Tl3Sr2PaS6 in C2/m, no. 12 / HSE06 / theoretical smallest direct gap: 2.65 eV / theoretical band gap with SOC: 2.53 eV / theoretical minimum direct band gap with spin-orbit coupling: 2.56 eV
SrMgGe2O6 in C2/c, no. 15 / r2SCAN / average QTAIM charge of Sr: 1.64 e / average QTAIM charge of Mg: 1.75 e / average QTAIM charge of Ge: 2.50 e / average QTAIM charge of O: -1.40 e
RhPt4Cu4 in I4/mmm, no. 139 / r2SCAN / worst-axis ρ0λ: 10.3 ×10⁻¹⁶ Ω m²
NiPd4Ag2 in Cmmm, no. 65 / r2SCAN / bare plasma frequency ωpl: 6.15 eV / root-mean-square Fermi velocity: 6.51 ×10⁵ m/s / bulk resistivity × electron mean free path: 9.72 ×10⁻¹⁶ Ω m² / minimum plasma frequency: 5.33 eV / largest intraband plasma frequency: 6.52 eV / ρλ product along the best axis: 8.26 ×10⁻¹⁶ Ω m²
CaVMoO6 in Cc / r²SCAN+U / electron DOS effective mass: 9.0 mₑ / Nc at room temperature: 6.8e+20 cm⁻³ / ΔE to next CB (same spin): 0.00 eV / separation between the spin-up and spin-down conduction band minima: 0.22 eV / hole effective mass: 28 mₑ / m*_DOS,h: 13 mₑ
MnGa6 in P21/m / r2SCAN / Mn 3d orbital occupancy per atom: 5.8 / Mn 3d-band center vs. EF (occupied states): -2.58 eV / Ga 4s orbital occupancy per atom: 1.1 / Ga 4s-band center vs. EF (occupied states): -6.05 eV / Ga 4p orbital occupancy per atom: 2.0 / Ga 4p-band center vs. EF (occupied states): -3.75 eV
Au2RhIn in P4/mmm / r2SCAN / worst-axis ρ0λ: 47.5 ×10⁻¹⁶ Ω m²
C4H6AgN3O5 in Pnma, no. 62 / r²SCAN+rVV10 / B/G: 4.79 / longitudinal sound velocity: 3.59 km/s / transverse wave speed cT: 1.45 km/s / average acoustic velocity: 1.64 km/s / θD: 231 K / amorphous limit of the lattice thermal conductivity: 0.80 W m-1 K-1
Sr2LaAg3 in Cmmm / r2SCAN / average QTAIM charge of Sr: 1.29 e / average QTAIM charge of La: 1.32 e / average QTAIM charge of Ag: -1.30 e
LiLaIn2Cl6 in C2/m, no. 12 / r²SCAN+rVV10 shifted to the HSE06 gap / refractive index in the long-wavelength limit: 1.96 / ε∞: 3.85 / index of refraction at 589 nm: 2.03 / long-wavelength Δn: 0.029 / refractive-index anisotropy at 589 nm: 0.032 / constringence: 19
Ti2NbS6 in C2/m / r²SCAN+rVV10 / unscreened plasma energy of the conduction electrons: 2.86 eV / minimum unscreened plasma energy over polarizations: 1.20 eV / lowest bulk plasmon energy: 7.78 eV / onset of interband transitions: 0.53 eV / solar-weighted absorptance of an optically thick sample: 63 % / daylight transmission at 10 nm thickness: 47 %
Ca8Al3 in P-1 / r2SCAN / worst-axis ρ0λ: 62.8 ×10⁻¹⁶ Ω m² / spin polarisation of the current: 0.0 %
AuIn3Sn2S8 in R3m / r2SCAN / density of states at the Fermi level: 0.059 per eV per atom
VCrGa in I4mm, no. 107 / r²SCAN shifted to the HSE06 gap / theoretical absorption onset energy minus bandgap: 0.99 eV / direct optical absorption onset E_onset at 10 μm⁻¹: 1.86 eV / direct contribution to the absorption coefficient at 589 nm: 33 per μm / ideal solar cell efficiency for a 0.5 μm thick absorber with direct absorption only: 7.5 %
Sr3Ca5 in R-3m, no. 166 / r2SCAN / net magnetization: 0.10 Bohr magnetons per atom
C14H17ClN2 in P-1, no. 2 / r²SCAN+rVV10 / second-order elastic constant C24: 2.5 GPa / second-order elastic constant C25: 0.7 GPa / second-order elastic constant C26: 2.4 GPa / second-order elastic constant C34: 2.1 GPa / second-order elastic constant C35: -2.4 GPa / second-order elastic constant C36: -1.5 GPa
LaY2ScAs4 in P2/m / r²SCAN+rVV10 / bare plasma frequency ωpl: 1.47 eV / root-mean-square Fermi velocity: 5.02 ×10⁵ m/s / bulk resistivity × electron mean free path: 118 ×10⁻¹⁶ Ω m² / minimum plasma frequency: 1.38 eV / largest intraband plasma frequency: 1.64 eV / ρλ product along the best axis: 99.2 ×10⁻¹⁶ Ω m²
BaSrH2Se in Cmcm, no. 63 / r2SCAN / electron effective mass along a: 0.34 mₑ / electron m* (∥ c): 0.44 mₑ / electron effective mass along the b axis: 0.90 mₑ
Hf2WMn3 in R-3m, no. 166 / r2SCAN / enthalpy of formation: -0.12 eV/atom
Ca2FeAlO5 in Ima2, no. 46 / HSE06 / theoretical bandgap energy: 3.28 eV
ZrRu2IrB in P4/mmm, no. 123, 193Ir nuclear gamma resonance (NGR) spectrum / r2SCAN / Ir IS vs. Ir metal: 0.43 mm/s
BaRuO4Br in C2/m, no. 12 / HSE06 / theoretical smallest direct gap: 0.93 eV
6H-Ba3CeRu2O9 / r2SCAN / electron DOS effective mass: 8.0 mₑ / Nc at room temperature: 5.7e+20 cm⁻³ / ΔE to next CB (same spin): 0.00 eV / hole effective mass: 6.3 mₑ / m*_DOS,h: 8.1 mₑ / effective valence band density of states (300 K): 5.8e+20 cm⁻³
CaPdPtGa2 in I-4m2 / r2SCAN / second-order elastic constant C11: 109 GPa / second-order elastic constant C12: 70.5 GPa / second-order elastic constant C13: 87.3 GPa / second-order elastic constant C33: 143 GPa / second-order elastic constant C44: 43.5 GPa / second-order elastic constant C66: 19.6 GPa
BaNi2Sb2 in P21/m, no. 11 / r2SCAN / Ba 5p orbital occupancy per atom: 6.0 / Ba 5p-band center vs. EF (occupied states): -13.33 eV / Ni 3d orbital occupancy per atom: 9.0 / Ni 3d-band center vs. EF (occupied states): -1.62 eV / Sb 5s orbital occupancy per atom: 1.7 / Sb 5s-band center vs. EF (occupied states): -9.63 eV
MgPt7Sb2P2 in I4/mmm, no. 139 / r2SCAN / mean Bader atomic volume of magnesium: 5.0 Å^3 / mean Bader atomic volume of platinum: 20.1 Å^3 / mean Bader atomic volume of antimony: 21.9 Å^3 / mean Bader atomic volume of phosphorus: 14.8 Å^3
BaCu2Ge2O7 in Pnma, no. 62 / r2SCAN / bandgap pressure coefficient αP: 3.3 meV/GPa / theoretical band gap volume deformation potential: -0.26 eV / theoretical logarithmic volume derivative of the minimum direct bandgap: -0.35 eV / logarithmic volume derivative of the magnetic moment: 0.15 / bulk modulus (K): 79.5 GPa
K2NpSbSe4 in P2/m, no. 10 / r²SCAN+rVV10 / average electron effective mass: 0.34 mₑ
K4MnNp3O12 in Im-3m, no. 229 / r²SCAN+U / K 3p orbital occupancy per atom: 6.0 / centroid of the occupied K 3p PDOS (E_VBM = 0): -11.93 eV / Mn 3d orbital occupancy per atom: 5.1 / centroid of the occupied Mn 3d PDOS (E_VBM = 0): -2.18 eV / Np 6d orbital occupancy per atom: 1.7 / centroid of the occupied Np 6d PDOS (E_VBM = 0): -3.40 eV
Cs2CuI2Cl4 in I4/mmm / r²SCAN+rVV10 / effective mass of electrons in the (001) plane: 1.9 mₑ / electron m* (∥ c): 0.53 mₑ
Na3Cr3USe8 in R-3m, no. 166 / r2SCAN / energy above the convex hull: 31 meV per atom / cohesion energy: 3.79 eV/atom / ρ: 5.28 g cm⁻³ / heat of formation with spin-orbit effects included: -1.169 eV/atom
SrMn2(P2O7)2 in P-1, no. 2 / HSE06 / theoretical bandgap energy: 3.18 eV